Calculated properties

Q: What does CCSD(T)//ωB97X-D3(BJ) give for the gas-phase ion-pair formation e⁻ + MoMeF5 → MoMeF4⁺ + F⁻ + e⁻ (remark: not checked against measurements; some of this molecule's thresholds have a large triples correction; a ground state's spin is unsure)?
A: The thermochemical threshold at 0 K is 9.17 eV.

Task: estimate the CCSD(T)//ωB97X-D3(BJ) result for the formation of the AsBr⁺/O⁻ ion pair in electron collisions with free AsOBr molecules (remark: not checked against measurements).
Answer: thermochemical threshold at 0 K 12.51 eV

Q: What does PBE0-D3(BJ)//ωB97X-D3(BJ) give for the gas-phase dissociative ionization e⁻ + MoMeF4 → MoF4⁺ + CH3 + 2 e⁻ (remark: not checked against measurements)?
A: The thermochemical threshold at 0 K is 11.30 eV.

Task: estimate the r2SCAN-D4//ωB97X-D3(BJ) result for the gas-phase dissociative electron attachment e⁻ + BH(NEt2) → BH + NEt2⁻ (remark: not checked against measurements).
Answer: thermochemical threshold at 0 K 4.28 eV

Task: estimate the r2SCAN-D4//ωB97X-D3(BJ) result for the gas-phase dissociative electron attachment e⁻ + SnMeI2 → SnMeI⁻ + I (remark: not checked against measurements).
Answer: thermochemical threshold at 0 K 0.14 eV

Q: What does ωB97M-V//ωB97X-D3(BJ) give for the gas-phase dissociative electron attachment e⁻ + MoCl5(NMe3) → MoCl4(NMe3) + Cl⁻ (remark: not checked against measurements)?
A: The thermochemical threshold at 0 K is -2.21 eV.

Task: estimate the r2SCAN-D4//ωB97X-D3(BJ) result for the formation of the Rh(CO)₂⁺/I⁻ ion pair in electron collisions with free RhI(CO)₂ molecules (remark: not checked against measurements; a ground state's spin is unsure).
Answer: thermochemical threshold at 0 K 7.75 eV

Q: What does ωB97M-V//ωB97X-D3(BJ) give for SiH₃⁻ formation via P atom loss upon electron attachment to gas-phase P(SiH₃) (remark: not checked against measurements)?
A: The thermochemical threshold at 0 K is 1.27 eV.

Q: What does r2SCAN-D4//ωB97X-D3(BJ) give for the gas-phase dissociative ionization e⁻ + Hf(NH2)2(NMe2) → Hf(NH2)2 + NMe2⁺ + 2 e⁻ (remark: not checked against measurements; the spin-orbit correction may lower a closed shell slightly too much; a ground state's spin is unsure; the ion is taken intact, though it has a lower isomer)?
A: The thermochemical threshold at 0 K is 12.72 eV.

Task: estimate the CCSD(T)//ωB97X-D3(BJ) result for the appearance of I⁺ from gaseous SnH₃I under electron impact (co-products: SnH₃ + 2 e⁻) (remark: not checked against measurements).
Answer: thermochemical threshold at 0 K 12.98 eV

Task: estimate the PBE0-D3(BJ)//ωB97X-D3(BJ) result for the gas-phase dissociative electron attachment e⁻ + ReCl5 → ReCl4⁻ + Cl (remark: not checked against measurements).
Answer: thermochemical threshold at 0 K -0.75 eV

Q: What does PBE0-D3(BJ)//ωB97X-D3(BJ) give for the appearance of Br⁺ from gaseous IrO₂Br₂ under electron impact (co-products: IrO₂Br + 2 e⁻) (remark: not checked against measurements)?
A: The thermochemical threshold at 0 K is 12.85 eV.